Calculated properties

compound; symmetry; functional; result
Co3Y2Si5; Ibam; DFT (r2SCAN); formation energy from the elements -0.71 eV atom⁻¹
Nb4TiBa3O15; Pc; hybrid DFT (HSE06); "computed minimum direct band gap 4.18 eV; computed SOC-corrected band gap 3.70 eV"
At2Cl; C2; r2SCAN+rVV10; atomic volume 39.8 Å³/atom
NaNiS2O8; C2/m; r2SCAN+U; atomic volume 12.0 Å³/atom
Zn6CuV; P4/mmm; DFT (r2SCAN); magnetic moment per atom 0.00 Bohr magnetons per atom
BaAlBO3F2; P63/m; r2SCAN + SOC; "spin splitting of the valence band 0.00 meV; VB spin-splitting coefficient α 0.00 eV Å; SOC-induced conduction-band spin splitting 0.00 meV; k-linear conduction-band spin-splitting coefficient 0.00 eV Å"
Li2C2N8·2H2O; P-1; r2SCAN+rVV10; "electric field gradient V_zz at O -11.4 ×10²¹ V/m²; η of the EFG at O 0.88; O NQCC (absolute value) 7.08 MHz; position of the highest-frequency peak in the oxygen NQR spectrum 1.91 MHz"
Ga4AgPdSc2; Amm2; DFT (r2SCAN); ρ × λ (worst axis) 44.6 ×10⁻¹⁶ Ω m²